HfSSe/MoTeSe van der Waals heterostructure
functional: HSE06 with r²SCAN's spin-orbit shift
calculated Eg(MoTeSe): 1.59 eV
calculated Eg(HfSSe): 1.41 eV

1L-SnO/Sb(01-12) interface
functional: r²SCAN+rVV10 with HSE06 band edges
remark: this method failed a lab check: a barrier's change between two contacts, against spectra
barrier height ΦBn: 1.88 eV
barrier height ΦBp: 2.11 eV

RbI(100) on Si(100)
functional: r²SCAN+rVV10
work of separation: 0.342 J m-2
shortest film–substrate distance: 2.81 Å
interfacial dipole shift: -1.81 eV

film of cubic CdS(100) on CuGaO2(01-12)
functional: r²SCAN+rVV10 with HSE06 band edges
barrier height for holes going from CdS to CuGaO2: -0.592 eV
barrier height for electrons going from CuGaO2 to CdS: -0.923 eV

Fm-3m MgO(100) on I-42d ZnGeP2(110)
functional: r²SCAN+rVV10 with HSE06 band edges
barrier height for holes going from MgO to ZnGeP2: -1.10 eV
barrier height for electrons going from ZnGeP2 to MgO: 3.73 eV

Cd(0001) contact on CuGaTe2(103)
functional: r²SCAN+rVV10 with HSE06 band edges
remark: this method failed a lab check: a barrier's change between two metals on one substrate
barrier height ΦBn: 0.833 eV
barrier height ΦBp: 0.366 eV

Au(111) coating on SrHfO3(001)
functional: r²SCAN+rVV10
metal–substrate distance: 2.22 Å

Fm-3m NbN(100) on Ia-3 In2O3(100)
functional: r²SCAN+rVV10
remark: this method failed a lab check: work of separation
work of separation: 1.64 J m-2

YB4(001) on Ca2V2O7(101)
functional: r²SCAN+rVV10
remark: this method failed a lab check: work of separation
work of separation: 2.05 J m-2

Mo3La/a-ZrO2 gate stack
functional: r2SCAN
remark: a learned potential made the glass
electrode work function (WF) after interface cleavage: 2.79 eV
rigid work of separation: 2.91 J m-2

SrSn(010) on Li2CN2(101)
functional: r²SCAN+rVV10
shortest film–substrate distance: 2.75 Å
interfacial dipole shift: 1.35 eV

film of CaIn2P2(0001) on Si(111)
functional: r²SCAN+rVV10 with HSE06 band edges
barrier height for holes going from CaIn2P2 to Si: 0.567 eV
barrier height for electrons going from Si to CaIn2P2: 0.593 eV

Pn-3m Cu2O(110) on Fddd Sc2S3(001)
functional: r²SCAN+rVV10 with HSE06 band edges
barrier height for holes going from Cu2O to Sc2S3: 0.588 eV
barrier height for electrons going from Sc2S3 to Cu2O: 0.608 eV

Fm-3m Cu(110) on F-43m BN(110)
functional: r²SCAN+rVV10
remark: this method failed a lab check: work of separation
work of separation: 1.70 J m-2

monolayer InSe on Ag(111)
functional: r²SCAN+rVV10
unrelaxed W_sep: 0.587 J m-2
interlayer spacing at the contact: 2.68 Å
WF of the contact: 4.36 eV
VL shift on addition of the two-dimensional layer: -0.0688 eV

GaAs(110) on Sr2NBr(10-14)
functional: r²SCAN+rVV10
work of separation: 0.716 J m-2
shortest film–substrate distance: 1.89 Å
interfacial dipole shift: 1.98 eV

Co(0001) coating on MgTiO3(0001)
functional: r²SCAN+rVV10
metal–substrate distance: 2.28 Å

Y0.5Bi0.5LuO3/PbZr0.75Ti0.25O3 on CaZrO3(001)
functional: a dielectric-dependent hybrid + spin-orbit coupling
barrier height for holes going from Y0.5Bi0.5LuO3 to PbZr0.75Ti0.25O3: 0.696 eV
calculated Eg(Y0.5Bi0.5LuO3): 4.02 eV
calculated Eg(PbZr0.75Ti0.25O3): 2.98 eV

GaTi3N2(20-21) slab (space group #194)
functional: r2SCAN
surface energy γ: 1.82 J m-2

Co2Si(100) on Cu(100)
functional: r²SCAN+rVV10
work of separation: 3.83 J m-2
shortest film–substrate distance: 2.34 Å
junction contact potential: -0.598 eV

PrNbO4(010) on NaNO3(10-11)
functional: r²SCAN+rVV10
work of separation: 0.755 J m-2
shortest film–substrate distance: 2.19 Å
interfacial dipole shift: 0.536 eV

P-3m1 ZrSe2(0001) on F-43m BP(111)B
functional: r²SCAN+rVV10
work of separation: 0.443 J m-2
shortest film–substrate distance: 2.10 Å
interfacial dipole shift: 0.0847 eV

film of BaZnO2(0001) on CuInO2(01-12), fit 2
functional: r²SCAN+rVV10 with HSE06 band edges
barrier height for holes going from BaZnO2 to CuInO2: -0.895 eV
barrier height for electrons going from CuInO2 to BaZnO2: 1.40 eV

Sb3W/a-SiO2 gate stack
functional: r2SCAN
remark: a learned potential made the glass
effective workfunction Φ_eff: 4.47 eV
electrode work function (WF) after interface cleavage: 4.35 eV
rigid work of separation: 0.067 J m-2